Computed values

* reaction Ru(cymene)(chd)* → Ru(cyclo[CH2CHCHCHCHCH])(cymene)* + H* on Ru(0001) precovered with 5.7 CO per nm², 1.59 nm² cell, chd: 1,3-cyclohexadiene, cymene: p-cymene: harmonic transition-state theory on rev-vdW-DF2 (remark: this method missed its lab check on clean surfaces' barriers; may be too fast, as any rise to the separated fragments isn't counted) 200 °C forward rate constant, log10(k/s⁻¹) 7.8, 300 °C forward rate constant, log10(k/s⁻¹) 8.8, 400 °C forward rate constant, log10(k/s⁻¹) 9.5
* MoO2(acac)2* → MoO(acac)2* + O* on Mo(110) with 24.0 B/nm² preadsorbed, 1.75 nm² cell, acac: acetylacetonate: harmonic transition-state theory on r2SCAN+rVV10//rev-vdW-DF2 (remark: the same calculation in rev-vdW-DF2 missed its lab check on clean surfaces' barriers; a ligand has nearly left the adsorbed molecule; the barrier may be too high, as the path starts above the reactants' lowest state; the search may have missed a lower arrangement of the layer; may be too fast, as any rise to the separated fragments isn't counted) 200 °C forward rate constant, log10(k/s⁻¹) -3.5, 300 °C forward rate constant, log10(k/s⁻¹) -0.7, 400 °C forward rate constant, log10(k/s⁻¹) 1.3
* the reaction CO2* → CO* + O* on Ir(111) precovered with 3.9 CO per nm², 1.03 nm² cell: harmonic transition-state theory on optB88-vdW//rev-vdW-DF2 (remark: the same calculation in rev-vdW-DF2 missed its lab check on clean surfaces' barriers) 200 °C forward rate constant, log10(k/s⁻¹) 2.5, 300 °C forward rate constant, log10(k/s⁻¹) 3.9, 400 °C forward rate constant, log10(k/s⁻¹) 5.0, log₁₀(k_−1/s⁻¹), reverse step, per site with θ = 1 for each reacting adsorbate, T = 300 °C 1.5, log10(reaction probability per collision from the gas) at 300 °C, site blocking by the layer ignored -8.1
* splitting of surface-bound SiCl3CH3 into surface-bound SiCl2CH3 and one chlorine adatom on the molybdenum/silicon-terminated (110) face of tetragonal MoSi2: harmonic transition-state theory on r2SCAN+rVV10//rev-vdW-DF2 (remark: the same calculation in rev-vdW-DF2 missed its lab check on barriers; the saddle has no imaginary mode on a rigid slab) 200 °C forward rate constant, log10(k/s⁻¹) 7.8, 300 °C forward rate constant, log10(k/s⁻¹) 8.6, 400 °C forward rate constant, log10(k/s⁻¹) 9.2, log₁₀(k_−1/s⁻¹), reverse step, per site with θ = 1 for each reacting adsorbate, T = 300 °C 5.4, log10 of the fraction of gas-phase collisions with the surface that lead to reaction at 300 °C 0.0
* the reaction H2O2* → 2 OH* on Rh(111) precovered with 2.5 Me-amd per nm², 1.57 nm² cell, Me-amd: N,N'-dimethylacetamidinate: harmonic transition-state theory on optB88-vdW//rev-vdW-DF2 (remark: the same calculation in rev-vdW-DF2 missed its lab check on clean surfaces' barriers) 200 °C forward rate constant, log10(k/s⁻¹) 11.9, 300 °C forward rate constant, log10(k/s⁻¹) 12.0, 400 °C forward rate constant, log10(k/s⁻¹) 12.0, log₁₀(k_−1/s⁻¹), reverse step, per site with θ = 1 for each reacting adsorbate, T = 300 °C -10.5
* reaction Sc(Me-amd)3* → Sc(Me-amd)2* + Me-amd* on Al/Sc-terminated Al3Sc(111) precovered with 3.4 C2H5 per nm², 2.03 nm² cell, Me-amd: N,N'-dimethylacetamidinate: harmonic transition-state theory on rev-vdW-DF2 (remark: this method missed its lab check on clean surfaces' barriers; the saddle has no imaginary mode on a rigid slab; may be too fast, as any rise to the separated fragments isn't counted) 200 °C forward rate constant, log10(k/s⁻¹) 5.9, 300 °C forward rate constant, log10(k/s⁻¹) 6.8, 400 °C forward rate constant, log10(k/s⁻¹) 7.4, log10(reaction probability per collision from the gas) at 300 °C, site blocking by the layer ignored -4.8
* the reaction AlH2(Me-amd)* → AlH(Me-amd)* + H* on Al/Ru-terminated RuAl(110), Me-amd: N,N'-dimethylacetamidinate: harmonic transition-state theory on optB88-vdW//rev-vdW-DF2 (remark: the same calculation in rev-vdW-DF2 missed its lab check on barriers) 200 °C forward rate constant, log10(k/s⁻¹) 12.0, 300 °C forward rate constant, log10(k/s⁻¹) 12.2, 400 °C forward rate constant, log10(k/s⁻¹) 12.4, log10 of the fraction of gas-phase collisions with the surface that lead to reaction at 300 °C 0.0
* elementary step CH3CHCH2* → CH3CCH2* + H* on the Al/Cu-terminated η2-CuAl(001) surface, with cell axes ordered b < c < a: harmonic transition-state theory on r2SCAN+rVV10//rev-vdW-DF2 (remark: the same calculation in rev-vdW-DF2 missed its lab check on barriers) 200 °C forward rate constant, log10(k/s⁻¹) 1.1, 300 °C forward rate constant, log10(k/s⁻¹) 3.3, 400 °C forward rate constant, log10(k/s⁻¹) 4.8, log₁₀(k_−1/s⁻¹), reverse step, per site with θ = 1 for each reacting adsorbate, T = 300 °C 7.9, log10 of the fraction of gas-phase collisions with the surface that lead to reaction at 300 °C -3.7
* dissociation of surface-bound SiCl3OC(CH3)(CHC(CH3)(O)) into surface-bound acetylacetonate (acac) and SiCl3 on Ni/Si-terminated NiSi(010) (axes b < a < c), acac: acetylacetonate: harmonic transition-state theory on rev-vdW-DF2 (remark: this method missed its lab check on barriers; a lower, chelated state may have been missed; the path may rise further; only an estimate, as no saddle converged) 200 °C forward rate constant, log10(k/s⁻¹) 8.3, 300 °C forward rate constant, log10(k/s⁻¹) 9.1, 400 °C forward rate constant, log10(k/s⁻¹) 9.6
* reaction Hf(CH3O)(MeCp)(CH3)* → Hf(CH3O)(MeCp)* + CH3* on Hf/N-terminated HfN(100): harmonic transition-state theory on rev-vdW-DF2 (remark: this method missed its lab check on barriers; the saddle has no imaginary mode on a rigid slab) 200 °C forward rate constant, log10(k/s⁻¹) 5.4, 300 °C forward rate constant, log10(k/s⁻¹) 6.6, 400 °C forward rate constant, log10(k/s⁻¹) 7.5, log₁₀(k_−1/s⁻¹), reverse step, per site with θ = 1 for each reacting adsorbate, T = 300 °C 7.4
* reaction Cu(hfac)(vtms)* → Cu(hfac)* + vtms* on Al-terminated θ-CuAl2(001) precovered with 1.6 hfac per nm², 1.83 nm² cell, hfac: hexafluoroacetylacetonate, vtms: vinyltrimethylsilane, SiC5H12: harmonic transition-state theory on rev-vdW-DF2 (remark: this method missed its lab check on clean surfaces' barriers; the surface itself rearranges; the layer rearranges into a higher form than its reference, and a lower one may exist; may be too fast, as any rise to the separated fragments isn't counted; further bonds break past the saddle) 200 °C forward rate constant, log10(k/s⁻¹) 3.4, 300 °C forward rate constant, log10(k/s⁻¹) 5.3, 400 °C forward rate constant, log10(k/s⁻¹) 6.6, log10(reaction probability per collision from the gas) at 300 °C, site blocking by the layer ignored 0.0